Calculated properties

According to r²SCAN+rVV10, the reaction Si-H* + AlMe2(OiPr) → Si-AlMe(OiPr)* + CH4 (ligand exchange on a hydrogen-ended surface) on Si(111), with one H on each top Si atom (1.15 nm² cell) (remark: its k-points omit Γ, so the gap may be too wide) has a position of the slab's highest filled level on the vacuum scale prior to the reaction step of -5.05 eV, a position of the initial slab's lowest empty electronic state relative to E_vac of -3.62 eV and an E_HOMO (slab, vs. vacuum, after reaction, any gas product removed) of -4.57 eV. According to r²SCAN+rVV10, the etch step (*O)3Ge(OH) + HF(g) → (*O)3GeF + H2O(g) (HF replacing OH; Ge in place of the reacting Si atom) on OH-terminated SiO2(101) (α-cristobalite, single silanols, 4.9 OH nm⁻²) (1.63 nm² cell) has a highest occupied eigenvalue of the reacted slab, referenced to the vacuum level, with no gas-phase products present of -8.28 eV, a vacuum-aligned lowest unoccupied level of the product slab, free of gaseous products of -1.99 eV and an outward dipole difference per cell, μ_final − μ_initial, between the surfaces after and before the step, with any gaseous product desorbed of 0.00 e Å. According to r²SCAN+rVV10, the etch step (*N)2SnF2 + HF(g) → (*N)SnF3···*NH (HF adding across the Sn-N back bond; once the site has reacted with 1 HF; Sn in place of the reacting Si atom; the site also has a dative bond to *NH2) on β-Si3N4(0001) slab capped with 6.0 NH2/nm² and 6.0 NH/nm² (1.50 nm² cell) has a vacuum-referenced highest occupied eigenvalue of the slab prior to the step of -4.71 eV, a lowest unoccupied orbital energy of the initial slab on the absolute vacuum scale of -1.01 eV and a Δμ_⊥ per cell (initial surface → TS, outward positive) of -0.28 e Å.